Computed values

crystal  space group  functional  D_calc [g/cm^3]  energy relative to competing phases [meV per atom]  E_coh [eV/atom]
HgSiF6  R-3m, no. 166  DFT (r2SCAN)  6.49  53  3.99